Simulation summary

(0 1 0) Ti2TaMo6 surface (space group #12), 6.6 Å thick; rMS-RPBEl; density of states within about 0.2 eV of the Fermi level: 1.131 states/eV per atom
FeRh2Pt (space group #123), neutral Pt vacancy, 32 atoms per supercell, pure elements as reference; r²SCAN+rVV10; formation energy: 2.8 eV
(0 1 0) SbAs2Se6 surface (space group #15), 10.4 Å thick; hybrid DFT (HSE06); calculated band gap: 0.0 eV
(0 1 0) CdPbAsP surface (space group #9), 4.3 Å thick; DFT-PBEsol; surface energy: 0.5 J/m2